Simulation summary

* MgO6Ru2 (No. 136), Br at an interstitial site: r2SCAN (remark: may include the filling of a band) binding energy for single-Br insertion -5.05 eV
* B3Co10Mn (No. 225), Br at an interstitial site: r2SCAN binding energy for single-Br insertion -2.91 eV, effective volume of one added bromine atom 12.3 Å3, change in total magnetic moment of the cell on adding one Br atom -0.25 μ_B